Relaxed structures from a DFT study of Cu on Zn's site at the Se core of the 30° Shockley partial in ZnSe (F-43m)

They can include metastable forms and reference structures, such as a clean host or a free molecule. Learned potentials proposed many of the starting structures, and made any amorphous part.

The defect in the dipole's cell (CuSe288Zn287, charge -1), relaxed in r2SCAN:
576
Lattice="21.4935 -19.6491 0.9503 20.2659 19.6491 -1.1305 0 0 16.0278" pbc="T T T"
Se 11.007 9.377 -0.538
Zn 27.24 10.27 -0.522
Se 27.238 12.691 -0.484
Se 15.688 6.109 -0.382
Zn 24.954 6.981 -0.411
Se 17.987 9.383 -0.379
Se 24.939 9.416 -0.429
Zn 13.328 10.175 -0.441
Zn 20.299 10.209 -0.376
Se 13.355 12.656 -0.436
Se 20.313 12.662 -0.354
Zn 15.685 13.458 -0.364
Zn 22.633 13.502 -0.386
Zn 22.719 3.688 -0.268
Se 22.665 6.134 -0.35
Zn 17.993 6.922 -0.347
Se 22.665 15.947 -0.316
Zn 18.076 16.757 -0.27
Se 25.249 -0.424 -0.068
Zn 20.605 0.407 -0.084
Zn 27.49 0.467 -0.092
Zn 13.659 0.377 -0.029
Se 16.161 -3.693 0.145
Se 23.12 -3.683 0.095
Zn 18.442 -2.865 0.084
Zn 25.425 -2.883 0.122
Se 27.864 -6.949 0.249
Se 30.203 -3.629 0.232
Se 13.918 -6.968 0.326
Zn 30.186 -6.137 0.324
Zn 11.553 -2.837 0.301
Zn 9.293 -6.128 0.539
Se 9.274 -3.723 0.608
Zn 32.554 -2.919 0.573
Se 37.229 -3.723 0.66
Zn 4.732 -2.85 0.746
Se 39.684 -0.43 0.807
Se 4.791 -0.406 0.868
Se 32.765 -0.42 0.852
Zn 37.411 0.413 0.856
Zn 9.356 0.256 0.956
Zn 2.538 0.427 0.957
Se 37.579 2.861 1.058
Zn 5.133 3.668 1.186
Zn 33.082 3.796 1.202
Se 33.067 6.209 1.27
Zn 30.741 0.67 1.406
Se 9.81 2.754 1.352
Zn 7.522 6.892 1.397
Se 30.753 3.034 1.452
Se 12.162 6.038 1.53
Zn 28.411 7.038 1.459
Se 28.409 9.456 1.469
Zn 26.091 13.521 1.533
Zn 12.156 3.513 1.572
Se 26.132 6.162 1.588
Zn 14.47 6.873 1.607
Se 14.491 9.357 1.57
Se 21.467 9.396 1.626
Zn 16.809 10.177 1.621
Zn 23.773 10.235 1.581
Se 16.837 12.645 1.639
Se 23.776 12.673 1.609
Se 16.953 2.848 1.72
Se 23.899 2.859 1.744
Zn 19.242 3.666 1.744
Zn 26.158 3.729 1.662
Se 19.185 6.122 1.663
Zn 21.485 6.948 1.652
Zn 19.162 13.474 1.655
Se 19.209 15.931 1.725
Zn 21.542 16.776 1.7
Se 21.789 -0.42 1.935
Se 28.709 -0.409 1.937
Zn 17.145 0.395 1.917
Zn 24.063 0.415 1.918
Se 14.888 -0.43 1.974
Se 24.249 -16.767 2.107
Zn 19.642 -15.947 2.133
Se 19.631 -3.684 2.096
Se 26.64 -3.676 2.147
Zn 14.97 -2.867 2.14
Zn 21.926 -2.871 2.085
Se 19.702 -13.496 2.207
Se 26.66 -13.505 2.227
Zn 22.031 -12.676 2.188
Se 22.043 -10.217 2.21
Zn 17.416 -9.388 2.248
Zn 24.367 -9.413 2.227
Se 17.385 -6.949 2.227
Se 24.356 -6.946 2.192
Zn 26.675 -6.154 2.237
Zn 19.688 -6.131 2.179
Zn 28.96 -2.898 2.192
Zn 15.125 -12.641 2.291
Se 29.017 -10.259 2.318
Se 15.105 -10.213 2.326
Se 31.352 -6.956 2.348
Zn 12.753 -6.136 2.336
Se 12.709 -3.727 2.294
Zn 31.338 -9.453 2.399
Zn 10.46 -9.379 2.48
Se 10.446 -6.963 2.526
Zn 33.688 -6.187 2.512
Se 33.732 -3.702 2.579
Zn 8.146 -2.807 2.615
Se 5.834 -3.705 2.736
Zn 36.087 -2.908 2.666
Se 36.229 -0.439 2.845
Zn 40.856 0.416 2.821
Zn 6.026 0.359 2.865
Zn 33.989 0.461 2.878
Se 1.37 -0.415 2.952
Se 8.239 -0.45 2.953
Zn 36.477 3.715 3.074
Se 6.262 2.839 3.197
Se 34.149 2.887 3.184
Zn 31.912 7.03 3.291
Zn 8.672 3.487 3.366
Se 8.67 6.029 3.405
Se 29.591 6.236 3.448
Zn 29.553 3.831 3.471
Zn 10.986 6.862 3.51
Se 11.002 9.363 3.465
Zn 27.241 10.269 3.486
Se 27.239 12.691 3.523
Se 13.429 2.795 3.626
Se 15.685 6.101 3.622
Zn 24.955 6.981 3.596
Se 17.986 9.381 3.628
Se 24.939 9.417 3.578
Zn 13.324 10.168 3.564
Zn 20.299 10.208 3.631
Se 13.352 12.65 3.57
Zn 15.683 13.455 3.642
Zn 22.634 13.502 3.622
Se 27.335 2.891 3.671
Zn 15.718 3.63 3.697
Zn 22.72 3.689 3.739
Se 22.665 6.134 3.658
Zn 17.992 6.918 3.658
Se 20.314 12.662 3.653
Se 22.668 15.948 3.693
Zn 18.074 16.756 3.736
Se 20.439 2.854 3.761
Se 11.44 -0.514 3.854
Se 18.332 -0.419 3.939
Se 25.25 -0.424 3.939
Zn 20.606 0.406 3.924
Zn 27.491 0.467 3.915
Zn 13.648 0.318 3.972
Se 20.766 -16.779 4.129
Zn 23.11 -15.953 4.112
Se 23.122 -3.684 4.102
Zn 18.443 -2.866 4.091
Zn 25.427 -2.884 4.13
Se 23.172 -13.491 4.19
Zn 18.568 -12.666 4.219
Zn 25.51 -12.69 4.222
Se 18.569 -10.219 4.246
Se 25.528 -10.217 4.237
Zn 20.885 -9.402 4.215
Se 20.864 -6.949 4.186
Zn 16.212 -6.125 4.233
Zn 23.174 -6.144 4.187
Se 16.159 -3.689 4.152
Se 30.203 -3.628 4.239
Se 16.247 -13.494 4.282
Zn 13.945 -9.39 4.34
Zn 27.86 -9.428 4.303
Se 13.919 -6.966 4.334
Se 27.863 -6.942 4.256
Zn 30.186 -6.135 4.332
Zn 11.567 -2.842 4.328
Se 11.628 -10.201 4.466
Zn 9.291 -6.121 4.55
Se 9.271 -3.718 4.609
Zn 32.554 -2.918 4.58
Se 37.228 -3.726 4.666
Zn 4.733 -2.85 4.758
Se 39.681 -0.431 4.812
Se 4.809 -0.403 4.883
Se 32.765 -0.42 4.86
Zn 37.409 0.413 4.862
Zn 2.547 0.423 4.966
Se 37.58 2.86 5.065
Zn 5.119 3.673 5.186
Zn 33.082 3.797 5.209
Se 33.066 6.21 5.277
Zn 30.741 0.67 5.413
Se 9.895 2.765 5.436
Zn 7.516 6.9 5.373
Se 30.753 3.034 5.459
Se 12.181 6.083 5.538
Zn 28.412 7.037 5.466
Se 28.409 9.455 5.477
Zn 26.098 13.523 5.541
Zn 12.204 3.592 5.585
Se 26.133 6.161 5.595
Zn 14.495 6.893 5.614
Se 14.497 9.371 5.577
Se 21.468 9.398 5.633
Zn 16.815 10.184 5.628
Zn 23.775 10.238 5.589
Se 16.839 12.65 5.646
Se 23.78 12.678 5.616
Se 16.949 2.849 5.726
Zn 19.241 3.667 5.75
Zn 26.159 3.729 5.669
Se 19.184 6.122 5.67
Zn 21.484 6.949 5.659
Zn 19.163 13.476 5.661
Se 19.208 15.932 5.731
Zn 21.539 16.777 5.707
Zn 10.272 0.272 5.763
Se 23.9 2.859 5.751
Se 21.793 -0.42 5.941
Se 28.708 -0.408 5.945
Zn 17.144 0.398 5.927
Zn 24.066 0.415 5.924
Se 14.884 -0.432 5.987
Se 24.245 -16.768 6.114
Zn 19.643 -15.947 6.141
Se 19.633 -3.685 6.102
Zn 21.927 -2.872 6.091
Se 19.702 -13.496 6.215
Se 26.656 -13.502 6.227
Zn 22.031 -12.676 6.198
Se 22.043 -10.217 6.219
Zn 24.366 -9.413 6.236
Se 17.387 -6.951 6.233
Se 24.355 -6.946 6.2
Zn 26.675 -6.154 6.247
Zn 19.689 -6.132 6.186
Se 26.639 -3.676 6.156
Zn 14.982 -2.869 6.157
Zn 28.96 -2.898 6.2
Zn 15.125 -12.641 6.298
Se 29.016 -10.257 6.314
Se 15.106 -10.214 6.333
Zn 17.416 -9.39 6.254
Zn 12.756 -6.145 6.35
Se 12.718 -3.732 6.308
Zn 31.34 -9.457 6.405
Se 31.352 -6.959 6.354
Zn 10.462 -9.384 6.486
Se 10.449 -6.968 6.53
Zn 33.688 -6.189 6.519
Se 33.732 -3.703 6.585
Zn 8.172 -2.849 6.648
Se 5.846 -3.697 6.745
Zn 36.087 -2.908 6.673
Zn 40.852 0.417 6.825
Se 8.222 -0.437 6.919
Se 36.23 -0.439 6.852
Zn 5.994 0.437 6.88
Zn 33.99 0.461 6.886
Se 1.366 -0.414 6.953
Zn 36.477 3.716 7.081
Se 6.276 2.883 7.196
Se 34.149 2.887 7.19
Zn 31.911 7.03 7.299
Zn 8.681 3.61 7.377
Se 8.665 6.1 7.4
Zn 29.553 3.831 7.479
Se 29.591 6.236 7.456
Zn 11 6.875 7.531
Se 11.006 9.373 7.475
Zn 27.241 10.269 7.493
Se 27.24 12.692 7.532
Se 13.443 2.826 7.638
Se 15.688 6.11 7.634
Zn 24.955 6.981 7.602
Se 17.987 9.384 7.635
Se 24.94 9.417 7.585
Zn 13.328 10.173 7.574
Zn 20.3 10.21 7.638
Se 13.354 12.654 7.577
Zn 22.633 13.503 7.629
Se 27.335 2.891 7.678
Zn 15.741 3.642 7.715
Zn 22.72 3.689 7.746
Se 22.665 6.134 7.664
Zn 17.996 6.923 7.668
Se 20.314 12.663 7.66
Zn 15.685 13.457 7.65
Se 22.666 15.948 7.697
Zn 18.076 16.756 7.744
Se 20.44 2.855 7.767
Se 11.457 -0.468 7.924
Se 18.339 -0.419 7.941
Se 25.25 -0.423 7.947
Zn 20.611 0.408 7.929
Zn 27.491 0.467 7.923
Zn 13.696 0.383 7.987
Se 20.767 -16.778 8.136
Zn 23.112 -15.953 8.124
Se 23.121 -3.683 8.11
Zn 18.448 -2.866 8.098
Zn 25.426 -2.882 8.137
Se 23.174 -13.491 8.198
Zn 18.567 -12.665 8.227
Zn 25.516 -12.694 8.233
Se 25.53 -10.221 8.244
Zn 20.884 -9.401 8.222
Se 20.863 -6.948 8.194
Zn 16.215 -6.129 8.239
Zn 23.173 -6.143 8.195
Se 16.167 -3.695 8.16
Se 30.203 -3.629 8.246
Se 16.247 -13.494 8.29
Se 18.568 -10.218 8.254
Zn 13.945 -9.393 8.348
Zn 27.864 -9.439 8.312
Se 13.922 -6.971 8.343
Se 27.864 -6.949 8.263
Zn 30.186 -6.138 8.338
Zn 11.554 -2.863 8.319
Se 11.628 -10.2 8.475
Zn 9.297 -6.139 8.557
Se 9.276 -3.731 8.628
Zn 32.554 -2.919 8.587
Se 37.229 -3.724 8.673
Zn 4.731 -2.848 8.767
Se 39.684 -0.43 8.819
Se 4.799 -0.401 8.87
Se 32.766 -0.42 8.867
Zn 37.411 0.412 8.87
Zn 2.54 0.426 8.966
Zn 9.433 0.275 9.104
Se 37.579 2.86 9.072
Zn 5.135 3.667 9.218
Zn 33.082 3.797 9.216
Se 33.067 6.21 9.284
Zn 30.741 0.67 9.419
Se 9.818 2.766 9.388
Zn 7.524 6.89 9.415
Se 30.753 3.034 9.466
Se 12.164 6.044 9.549
Zn 28.412 7.038 9.473
Se 28.41 9.457 9.484
Zn 12.174 3.522 9.615
Se 26.132 6.162 9.602
Zn 14.473 6.876 9.626
Se 14.492 9.359 9.585
Se 21.466 9.396 9.64
Zn 16.81 10.178 9.636
Zn 23.773 10.233 9.596
Se 23.773 12.671 9.623
Zn 26.088 13.518 9.552
Se 16.956 2.85 9.738
Zn 26.158 3.729 9.676
Se 19.186 6.123 9.677
Zn 21.485 6.948 9.666
Se 16.838 12.646 9.653
Zn 19.162 13.474 9.669
Se 19.209 15.932 9.738
Zn 21.542 16.777 9.715
Se 23.899 2.859 9.759
Zn 19.245 3.668 9.759
Zn 17.146 0.397 9.926
Zn 24.063 0.415 9.932
Se 14.891 -0.427 9.983
Se 21.79 -0.419 9.95
Se 28.709 -0.409 9.952
Se 24.253 -16.767 10.121
Zn 19.642 -15.947 10.147
Se 19.631 -3.683 10.113
Zn 14.963 -2.865 10.149
Zn 21.926 -2.871 10.1
Se 19.702 -13.496 10.222
Se 26.661 -13.506 10.239
Zn 22.031 -12.676 10.204
Se 22.043 -10.217 10.225
Zn 24.367 -9.413 10.242
Se 17.386 -6.949 10.243
Se 24.356 -6.946 10.206
Zn 19.688 -6.131 10.194
Se 26.64 -3.676 10.161
Zn 28.961 -2.898 10.206
Zn 15.125 -12.641 10.306
Se 29.017 -10.261 10.328
Se 15.106 -10.213 10.341
Zn 17.416 -9.387 10.263
Zn 26.675 -6.154 10.251
Zn 12.752 -6.121 10.347
Se 12.704 -3.714 10.313
Zn 31.338 -9.453 10.415
Se 31.352 -6.956 10.361
Zn 10.461 -9.377 10.495
Se 10.449 -6.963 10.544
Zn 33.688 -6.188 10.526
Se 33.732 -3.702 10.592
Zn 8.141 -2.822 10.648
Zn 36.087 -2.908 10.68
Se 5.826 -3.71 10.752
Zn 40.858 0.416 10.833
Se 36.23 -0.439 10.859
Zn 6.015 0.365 10.886
Zn 33.989 0.461 10.892
Se 8.213 -0.471 10.99
Se 1.373 -0.415 10.961
Zn 36.477 3.716 11.088
Se 6.273 2.841 11.214
Se 34.149 2.887 11.198
Zn 31.911 7.031 11.305
Zn 8.698 3.485 11.446
Se 8.67 6.036 11.417
Zn 29.553 3.831 11.486
Se 29.591 6.236 11.463
Zn 10.985 6.866 11.535
Se 11.003 9.367 11.479
Zn 27.24 10.27 11.501
Se 27.24 12.69 11.538
Se 13.431 2.794 11.645
Se 15.687 6.105 11.638
Zn 24.955 6.98 11.61
Se 17.987 9.382 11.642
Se 24.939 9.415 11.592
Zn 13.324 10.17 11.579
Zn 20.299 10.209 11.645
Se 13.353 12.653 11.583
Zn 22.633 13.502 11.637
Se 27.335 2.89 11.685
Zn 15.709 3.632 11.714
Se 22.665 6.133 11.672
Zn 17.992 6.92 11.673
Se 20.313 12.662 11.667
Zn 15.684 13.456 11.656
Se 22.665 15.947 11.707
Zn 18.075 16.756 11.75
Se 20.439 2.854 11.776
Zn 22.719 3.688 11.754
Se 11.403 -0.47 11.871
Zn 20.601 0.406 11.938
Zn 27.491 0.467 11.929
Se 18.327 -0.417 11.953
Se 25.25 -0.424 11.953
Zn 13.601 0.29 11.983
Se 20.768 -16.779 12.142
Zn 23.112 -15.954 12.128
Se 23.121 -3.684 12.117
Zn 18.436 -2.863 12.105
Zn 25.426 -2.884 12.144
Se 23.174 -13.491 12.204
Zn 18.568 -12.665 12.233
Zn 25.514 -12.693 12.239
Zn 20.885 -9.401 12.229
Se 20.863 -6.948 12.201
Zn 16.208 -6.118 12.247
Zn 23.174 -6.143 12.202
Se 16.153 -3.684 12.165
Se 16.247 -13.494 12.297
Se 18.569 -10.219 12.26
Se 25.529 -10.219 12.25
Zn 27.861 -9.428 12.315
Se 13.915 -6.962 12.345
Se 27.863 -6.942 12.269
Zn 30.187 -6.135 12.346
Se 30.203 -3.627 12.253
Zn 13.943 -9.384 12.353
Zn 11.547 -2.763 12.357
Se 11.628 -10.2 12.481
Zn 9.29 -6.109 12.567
Se 9.27 -3.715 12.633
Zn 32.554 -2.918 12.594
Se 37.228 -3.724 12.68
Zn 4.732 -2.845 12.779
Se 39.684 -0.43 12.825
Se 4.802 -0.402 12.902
Se 32.766 -0.419 12.874
Zn 37.411 0.413 12.876
Zn 2.546 0.422 12.98
Se 37.58 2.861 13.079
Zn 5.126 3.661 13.207
Zn 33.082 3.797 13.223
Se 33.066 6.21 13.291
Zn 30.741 0.67 13.427
Zn 7.519 6.904 13.387
Se 9.89 2.722 13.456
Se 30.753 3.034 13.473
Zn 28.411 7.037 13.48
Se 28.409 9.455 13.491
Zn 12.154 3.574 13.587
Se 12.184 6.083 13.551
Se 26.132 6.161 13.609
Zn 14.49 6.895 13.628
Se 14.499 9.374 13.591
Se 21.467 9.397 13.647
Zn 16.816 10.186 13.642
Zn 23.774 10.238 13.602
Se 23.779 12.676 13.63
Zn 26.095 13.53 13.553
Se 16.947 2.849 13.739
Zn 26.158 3.728 13.683
Se 19.184 6.122 13.684
Zn 21.483 6.948 13.673
Se 16.84 12.652 13.66
Zn 19.163 13.477 13.675
Se 19.207 15.933 13.746
Zn 21.54 16.778 13.722
Cu 10.382 0.314 13.837
Se 23.9 2.858 13.766
Zn 19.236 3.666 13.764
Zn 17.128 0.396 13.941
Zn 24.063 0.415 13.938
Se 14.873 -0.428 14.002
Se 21.789 -0.42 13.955
Se 28.709 -0.409 13.959
Se 24.245 -16.769 14.128
Se 19.629 -3.683 14.116
Zn 21.924 -2.872 14.105
Zn 19.644 -15.947 14.154
Se 19.703 -13.496 14.229
Se 26.66 -13.507 14.241
Zn 22.033 -12.676 14.211
Se 22.044 -10.217 14.232
Zn 24.368 -9.414 14.25
Se 17.384 -6.948 14.246
Se 24.356 -6.947 14.214
Zn 19.686 -6.13 14.2
Se 26.64 -3.677 14.169
Zn 14.964 -2.859 14.17
Zn 28.96 -2.898 14.214
Zn 15.124 -12.639 14.311
Se 29.016 -10.251 14.328
Se 15.104 -10.211 14.346
Zn 17.415 -9.387 14.268
Zn 26.675 -6.155 14.261
Se 12.707 -3.725 14.315
Zn 31.34 -9.454 14.419
Se 31.353 -6.956 14.368
Zn 12.75 -6.132 14.359
Zn 10.46 -9.381 14.501
Se 10.447 -6.967 14.545
Zn 33.688 -6.188 14.533
Se 33.733 -3.702 14.599
Zn 36.088 -2.908 14.687
Zn 8.171 -2.791 14.664
Se 5.848 -3.696 14.76
Se 8.243 -0.401 14.839
Zn 40.853 0.417 14.84
Se 36.231 -0.439 14.866
Zn 6.021 0.407 14.916
Zn 33.99 0.461 14.899
Se 1.365 -0.414 14.97
Zn 36.477 3.716 15.094
Se 6.278 2.876 15.214
Se 34.149 2.887 15.204
Zn 8.692 3.62 15.349
Zn 31.911 7.031 15.313
Se 8.663 6.113 15.415
Zn 29.553 3.83 15.493
Se 29.591 6.235 15.47
Zn 10.999 6.876 15.536
Se 13.435 2.824 15.639
Se 27.335 2.89 15.692
Zn 15.726 3.639 15.723
Se 20.438 2.854 15.781
Se 11.45 -0.477 15.944
Se 18.332 -0.419 15.957
Se 20.767 -16.778 16.15
Zn 23.112 -15.953 16.136
Se 23.176 -13.491 16.211
Zn 18.568 -12.665 16.239
Zn 25.519 -12.696 16.243
Zn 20.884 -9.401 16.235
Se 20.862 -6.948 16.206
Zn 23.173 -6.143 16.208
Se 16.247 -13.493 16.303
Se 18.568 -10.218 16.266
Se 25.531 -10.222 16.258
Zn 27.865 -9.439 16.326
Zn 16.211 -6.126 16.253
Zn 13.944 -9.39 16.361
Se 11.627 -10.2 16.488
